- monoclinic bismuth tribromide [C2/m, No. 12]: r2SCAN+rVV10 bulk modulus B 12 GPa